- clean Pt(111), one impact of a neutral 4 eV Xe atom, projectile launched 45° from the normal, aimed to miss one top-layer platinum atom by 1.59 Å and another by 1.69 Å, 0 K substrate: r²SCAN molecular dynamics (remark: not checked against measurements; one trajectory, not a mean) final kinetic energy of the scattered Xe atom 2.34 eV, Xe energy retention on reflection 58.6 %, off-normal exit angle of the reflected Xe projectile 55 deg, Xe scattering angle on reflection (0 = undeflected) 81 deg